{"compound": "Y2Sc4InN7", "space_group": "R-3m, No. 166", "system": "neutral Y monovacancy, 42-atom cell", "method": "r²SCAN+D3(BJ)", "remark": "doubtful: the moment doesn't fit the electron count, so bands are partly filled on this k-mesh", "M_tot per cell [μB]": 1.875, "largest local magnetic moment (spin contribution) [μB]": 0.445}
{"compound": "YNiO3", "space_group": "Pnma", "system": "Cr substituting for Y, 1 in 8", "method": "vdW-DF2", "M_tot per cell [μB]": 10.62, "largest local magnetic moment (spin contribution) [μB]": 2.700}
{"compound": "Li8N2Te", "space_group": "I4_1md, No. 109", "system": "Br atom occupying a Te lattice site, 1 in 4", "method": "r²SCAN+D4", "M_tot per cell [μB]": 1, "largest local magnetic moment (spin contribution) [μB]": 0.053}
{"compound": "cubic perovskite BaMoO3", "space_group": "Pm-3m", "system": "Ce substituting for Ba, 25% Ce", "method": "PBEsol+U", "remark": "doubtful", "M_tot per cell [μB]": 0.961}
{"compound": "aluminium niobate", "space_group": "C2/c, No. 15", "system": "neutral Nb antisite on the Al site, 24-atom cell", "method": "r²SCAN+D3(BJ)", "M_tot per cell [μB]": 2}
{"compound": "Ba3FeN3", "space_group": "P63/m", "system": "O substituting for N, 1 in 12", "method": "HSE12s", "M_tot per cell [μB]": 0.990, "largest local magnetic moment (spin contribution) [μB]": 2.735}
{"compound": "MnZn3Te4", "space_group": "P-42m", "system": "Sb substituting for Te, 1 in 16", "method": "GGA-PBEsol", "remark": "doubtful: the moment doesn't fit the electron count, so bands are partly filled on this k-mesh", "M_tot per cell [μB]": 0.634, "largest local magnetic moment (spin contribution) [μB]": 4.178}
{"compound": "Ca4IrO6", "space_group": "R-3c, No. 167", "system": "Mo atom occupying an Ir lattice site, 1 in 4", "method": "r²SCAN", "M_tot per cell [μB]": 1, "largest local magnetic moment (spin contribution) [μB]": 0.322}
{"compound": "KLuO2", "space_group": "P6_3/mmc, No. 194", "system": "neutral Lu monovacancy, 32-atom cell", "method": "r²SCAN", "M_tot per cell [μB]": 2.96, "largest local magnetic moment (spin contribution) [μB]": 0.475}
{"compound": "rock-salt KCl", "space_group": "Fm-3m", "system": "O substituting for Cl, 6.25% O", "method": "HSE06", "M_tot per cell [μB]": 1, "largest local magnetic moment (spin contribution) [μB]": 0.951}
{"compound": "pyrite-type SnN2", "system": "neutral N monovacancy, 24-atom cell", "method": "r²SCAN+D3(BJ)-ATM", "remark": "doubtful", "M_tot per cell [μB]": 0.400, "largest local magnetic moment (spin contribution) [μB]": 0.079}
{"compound": "NiAg2Cu5", "space_group": "R3m", "system": "Li substituting for Cu (site 2 of 5), 5% Li", "method": "WC", "remark": "doubtful", "M_tot per cell [μB]": 0.780}
{"compound": "Gd2Ti2O7", "space_group": "Fd-3m", "system": "Sc substituting for Ti, 1 in 8", "method": "GGA-PBEsol", "M_tot per cell [μB]": 55, "largest local magnetic moment (spin contribution) [μB]": 6.824}
{"compound": "zinc-blende ZnS", "space_group": "F-43m", "system": "Cr substituting for Zn, 1 in 16", "method": "TASK", "M_tot per cell [μB]": 4.003, "largest local magnetic moment (spin contribution) [μB]": 3.854}
{"compound": "SrSnO3", "space_group": "C2221", "system": "N substituting for O (site 1 of 4), 1 in 24", "method": "r²SCAN", "M_tot per cell [μB]": 1, "largest local magnetic moment (spin contribution) [μB]": 0.688}
{"compound": "Cs2PdH2", "space_group": "I4/mmm", "system": "neutral H vacancy, 25-atom cell", "method": "optPBE-vdW", "M_tot per cell [μB]": 0.999, "largest local magnetic moment (spin contribution) [μB]": 0.178}
{"compound": "InAl3P2As2", "space_group": "Amm2", "system": "neutral As vacancy (next to 2 Al and 2 In), 32-atom cell", "method": "LDA", "remark": "doubtful", "M_tot per cell [μB]": 0.428, "largest local magnetic moment (spin contribution) [μB]": 0.101}
{"compound": "tetragonal SrTiO3", "space_group": "I4/mcm", "system": "Na substituting for Sr, 1 in 8", "method": "GGA-PBEsol", "remark": "doubtful", "M_tot per cell [μB]": 0.400, "largest local magnetic moment (spin contribution) [μB]": 0.023}
{"compound": "ordered Cs0.5Rb0.5NaS", "space_group": "P4mm, No. 99", "system": "neutral Na monovacancy, 48-atom cell", "method": "r²SCAN+D4", "remark": "doubtful: the moment doesn't fit the electron count, so bands are partly filled on this k-mesh", "M_tot per cell [μB]": 0.633, "largest local magnetic moment (spin contribution) [μB]": 0.108}
{"compound": "Ba6Ni5O15", "space_group": "R32", "system": "neutral Ni vacancy (site 1 of 3), 26-atom cell", "method": "GGA-PBEsol", "M_tot per cell [μB]": 2, "largest local magnetic moment (spin contribution) [μB]": 0.249}
{"compound": "In4GaAlN6", "space_group": "R3", "system": "Pb substituting for In (site 2 of 2), 1 in 8", "method": "GGA-PBEsol", "remark": "doubtful: the moment doesn't fit the electron count, so bands are partly filled on this k-mesh", "M_tot per cell [μB]": 0.875, "largest local magnetic moment (spin contribution) [μB]": 0.168}
{"compound": "AgAlO2", "space_group": "Pna21", "system": "Co substituting for Ag, 1 in 8", "method": "r²SCAN", "remark": "doubtful: the moment doesn't fit the electron count, so bands are partly filled on this k-mesh", "M_tot per cell [μB]": 2.962, "largest local magnetic moment (spin contribution) [μB]": 2.549}
{"compound": "AcScTeO6", "space_group": "P312, No. 149", "system": "neutral native Sc interstitial, 27-atom cell", "method": "LAK", "remark": "doubtful: the run may have ended in a false, metastable or unconverged electronic or spin state", "M_tot per cell [μB]": 0.000, "largest local magnetic moment (spin contribution) [μB]": 0.000}
{"compound": "Li2YO6I", "space_group": "R-3", "system": "Te substituting for I, 1 in 4", "method": "DD-PBE0", "M_tot per cell [μB]": 1, "largest local magnetic moment (spin contribution) [μB]": 0.163}